According to r2SCAN meta-GGA, SrAu5 in F-43m has a volume-normalised absorption cross-section of a small spherical particle in water over 400–700 nm of 20 μm²/μm³ and a volume-normalised absorption cross-section of a small spherical particle in water over 700–1350 nm of 5.4 μm²/μm³.
At the r2SCAN meta-GGA level, KAgCrO4 in P21/m shows an electron mass parallel to the b-axis of 2.2 m_e and a me* along a of 2.8 m_e.